Simulation summary

| Compound | System | Method | Remark | Thickness-mode electromechanical coupling coefficient kt² [%] |
|---|---|---|---|---|
| (Ca, Zr)-codoped w-GaN with Ca on 8.33% and Zr on 8.33% of cation sites | (0001) film, -2% biaxial strain, one Ga₄₀Ca₄Zr₄N₄₈ SQS | r2SCAN meta-GGA | not checked against measurements | 1.3 |